Simulation summary

rev-vdW-DF2 run on reaction MoH2(Cp)* → MoH2* + (Cp)* on Mo(111) finished: Mo-C bond length in the transition state (breaking bond) = 3.19 Å, ν‡ (magnitude of the imaginary frequency, fixed slab) = 100 cm-1, net Bader charge of the adsorbate at the transition state = -1.45 e, zero-point energy correction to the forward activation energy = -0.17 eV